Task: estimate the HSE result for Cs2PbBr6 in Fm-3m (on the lattice of Cs2TiBr6).
Answer: theoretical direct band gap 1.387 eV

Q: What does HSE give for InAl3P3As in R3m?
A: The theoretical direct band gap is 2.641 eV.

Q: What does DD-r²SCANH+SOC give for In3AlSb2As2 in C2 (pressure: 2 GPa)?
A: The theoretical direct band gap is 0.938 eV.

Task: estimate the HSE result for BeZn4SeTe4 in Imm2 ((001) biaxial strain, ε = +1.5%).
Answer: theoretical direct band gap 2.343 eV